Calculated properties

Formula; Space group; System; Functional; Remark; Result
CoSn2; Fddd; -; PBEsol; -; formation energy from the elements -0.11 eV atom⁻¹
Si1 W1; P2_13; -; PBEsol; -; D(E) averaged from about 0.2 eV below to about 0.2 eV above E_F 0.574 states/eV per atom
Cr3 Ta2; I4/mmm; -; r2SCAN; -; formation energy from the elements 0.16 eV atom⁻¹
ordered Mo0.5W0.5Se3; P4mm; -; PET-OMAD-S (machine-learned potential); -; average volume per atom 32.1 Å^3/atom
CaCo2P2; I4/mmm; -; PBEsol; -; average volume per atom 13.6 Å^3/atom
ordered Sn0.6Si0.4; R-3m; pressurized to 0.5 GPa; r2SCAN; -; volumetric strain -0.859 %
Cd1 Pb1 Rb2; Cmcm; -; PBEsol; doubtful: the gap is so narrow that the bands may be crossed or inverted; computed electronic band gap 0.11 eV
CrHfCN; Fdd2; -; MACE-MPA-0 (machine-learned potential); -; average volume per atom 10.4 Å^3/atom
Ti3Si4C7; R3m; -; HSE06; -; computed electronic band gap 1.49 eV
Co3 Mn1 Pt2; C2/m; -; HISS; -; "D(E) averaged from about 0.2 eV below to about 0.2 eV above E_F 0.220 states/eV per atom; spin polarisation in the vicinity of the Fermi level -12.05 %; highest spin moment of any atom 4.355 μ_B"
In2 Mg1 O6 Si1; R-3; -; PBEsol; -; formation energy from the elements -2.19 eV atom⁻¹
Ag2 Pd3 Sn1; C2/m; -; r2SCAN; -; average volume per atom 16.5 Å^3/atom
As3 B4 In1 P2; Imm2; -; r2SCAN; -; average volume per atom 15.0 Å^3/atom
Ca2 In1 Pt2; C2/c; +0.5% (100) biaxial strain; SevenNet-0 (machine-learned potential); -; "E_strain 0.221 meV per atom; mean in-plane normal stress in the tension-positive convention 0.289 GPa"
Ge2 Hg1 S2 Te1; P-3m1; -; MACE-MPA-0 (machine-learned potential); -; "elastic constant C11 -60.62 GPa; elastic constant C12 192.9 GPa; elastic constant C13 50.21 GPa; elastic constant C33 77.33 GPa; elastic constant C44 -861.7 GPa"
CaAgTeI; R-3m; -; PET-MAD-S 1.6+D3(BJ) (machine-learned potential); without LO-TO splitting; maximum zone-center phonon frequency (no LO-TO splitting) 216 cm-1
As1 Be1 P1 Rb4; Cm; -; MS1; -; average electron effective mass 0.32 m_0
Li3 O4 U1; I4/mmm; -; PBEsol0; -; net magnetic moment μ 0.12 μ_B/atom
C6 Si3 Ta2 Ti1; P3m1; +2% (11-20) biaxial strain; r2SCAN; doubtful: the average over energy may be far from the value at the Fermi level itself, and can even change the other way; D(E) averaged from about 0.4 eV below to about 0.4 eV above E_F 0.292 states/eV per atom
Sc3Ga2Al3P8; Cmm2; -0.8% biaxial strain in the (001) plane; TPSS; doubtful; reciprocal of the direction-averaged inverse hole effective mass 1.412 m_0
tetraindium triselenide; Pnnm; +1.8% shear deformation between [010] and [001]; PBEsol; -; "E_strain 0.804 meV per atom; tangential stress 0.530 GPa"
CoNb2O6; C2/m; -; PBEsol; -; net magnetic moment μ 0.33 μ_B/atom
HgZnO2; I41/amd; -; SevenNet-l3i5 (machine-learned potential); -; average volume per atom 12.7 Å^3/atom
ordered Mg0.5Cd0.5Te; P-4m2; -; PBEsol+D3(BJ); -; average volume per atom 33.1 Å^3/atom